Calculated properties

Formula  Symmetry  System  Functional  Remark  Result
(110) cubic TaMo₃ surface  Fm3̄m, no. 225  6.7 Å thick film  PET-OMAD-S (machine-learned potential)  -  surface energy γ 3.04 J m-2
tetragonal CdIn₂O₄  I4₁/amd, no. 141  point defect Bi_Cd, 1-in-4 replacement  r2SCAN+D3(BJ)-ATM  -  ΔE_sub 1.56 eV
(110) tetragonal FeRh₅Ga₄ surface  P4/mmm, no. 123  4.2 Å thick film  BEEF-vdW  doubtful: it includes the strain energy of another functional's geometry  surface energy γ 1.47 J m-2
tetragonal Pt₂Si  I4/mmm, no. 139  -  PET-OMat-S (machine-learned potential)  -  elastic modulus C44 54.15 GPa; νH 0.369; isotropic aggregate VP 4.396 km/s; vt (polycrystal) 2.004 km/s; Debye temperature ΘD from the average sound velocity 268.4 K
monoclinic BiSb₃Se₄Te₂  Cm, no. 8  isolated sheet, number of layers: 1  PET-MAD-S 1.6+D3(BJ) (machine-learned potential)  -  cleaving energy 0.34 J m-2
trigonal ordered GaTe₀.₁₂₅Se₀.₅S₀.₃₇₅  P3m1, no. 156  point defect Cd_Ga (site 1 of 8), 1-in-24 replacement  PET-OMat-S+D3(BJ) (machine-learned potential)  -  ΔE_sub 0.63 eV
SrB2PtO6  R-3  Ga substituting for B, 1 in 8  optB86b-vdW  doubtful: it includes the strain energy of another functional's geometry  ΔE_sub 2.53 eV
Pt₄Ag  -  slab model of the (101) surface, approximately 10 Å thick, {531} in cubic notation, with rhodium replacing the outermost platinum  HISS  doubtful  work function 4.53 eV